DFT results

compound, space group, case, theory, workfunction [eV]
BaMgAuZn(112̄0) slab, R3m, 4.7 Å slab, rev-vdW-DF2, 2.7
VMoN₂(112̄0) slab, P6̄m2, 5.6 Å slab, r2SCAN+D3(BJ)-ATM, 4.4
Ru₂Co₃Ni₂(112̄0) slab, R3m, 3.8 Å slab, DFT (PBEsol), 4.5
TiWN₂(112̄0) slab, P3m1, 7.6 Å slab, HSEsol, 3.8